According to PBEsol+U+SOC, ErAgTe2 in P-421m has a net spin moment of 0.71 μB per atom.

At the optPBE-vdW level, the (100) surface of Mg2Cd3Se2Te3 in I-4m2 (8.9 Å film) (remark: doubtful: it includes the strain energy of another functional's geometry) shows a surface energy σ of 0.39 J/m^2.

According to r2SCAN, trigonal Cu4Zn3Al2 (10-10) in P-3m1, No. 164 (film 3.6 angstroms in thickness) has a density of states within about 0.2 eV of the Fermi energy of 0.423 states/eV per atom.

At the r2SCAN level, a neutral molybdenum antisite on the copper site (next to 9 Al and 3 W) in trigonal ordered W0.5Mo0.5CuAl4 in P312, No. 149 (supercell size: 36 atoms, reference: pure elements) shows a formation energy E_f of -1.65 eV.

According to GAM, tetragonal ordered CdSn0.5Ge0.5As2 (100) in I-42m, No. 121 (film 14.7 angstroms in thickness) has an IP of 4.72 eV.

According to HSE06, a neutral tin antisite on the germanium site (site 3 of 3) in monoclinic ordered Sn0.0625Ge0.1875Si0.75 in Cm, No. 8 (supercell size: 48 atoms, reference: pure elements) (remark: doubtful: it includes the strain energy of another functional's geometry) has a formation energy E_f of 0.51 eV.

According to r2SCAN+D3(BJ), hexagonal Zr2TiNbN4 in P-6m2, No. 187 has a density of states within about 0.4 eV of the Fermi energy of 0.362 states/eV per atom.

According to BLYP, rhombohedral Sc4RhCu2Ga (10-10) in R-3m, No. 166 (film 4.0 angstroms in thickness) has a density of states within about 0.2 eV of the Fermi energy of 1.044 states/eV per atom.

According to PBEsol, rhombohedral RbLi2BiCl6 in R-3, No. 148 (remark: without LO-TO splitting) has a maximum zone-center phonon frequency (no LO-TO splitting) of 296 1/cm.

At the r2SCAN level, trigonal Sn3Ge4C (11-20) in P3m1, No. 156 (film 6.1 angstroms in thickness) shows a ⟨dNN⟩ of 2.333 angstrom, a z_max − z_min of the slab's atomic positions of 5.140 angstrom and a closest atom–atom distance of 1.444 angstrom.

According to r2SCAN, tetragonal Sc3PdAg2 (101) in P4/mmm, No. 123 (film 9.5 angstroms in thickness) has a ⟨dNN⟩ of 2.792 angstrom, a z_max − z_min of the slab's atomic positions of 8.435 angstrom and a closest atom–atom distance of 2.645 angstrom.

At the r2SCAN level, the (100) surface of IrAl3 in P42/mnm (6.5 Å film) shows a computed E_gap of 0.00 eV.

According to PBEsol, orthorhombic La2Ir2Ni (100) in Immm, No. 71 (film 4.3 angstroms in thickness) has a surface energy σ of 1.33 J/m^2.

According to PBEsol, tetragonal La4YIn5 in P4/mmm, No. 123 has an incompressibility of 56 GPa.

At the rMS-RPBEl level, a tin dopant on an aluminum site in monoclinic AgCdAlTe3 in Cm, No. 8 (site fraction 1/6) (remark: doubtful: it includes the strain energy of another functional's geometry) shows a substitution energy of 1.18 eV.

At the r2SCAN level, an iron dopant on a ruthenium site (13-fold site) in tetragonal Ti2Ta2NbRu5 in P4/mmm, No. 123 (site fraction 1/20) shows a cell parameter a of 3.074 angstrom, a c-axis length of 16.12 angstrom and a relative change in volume per atom of -0.494 %.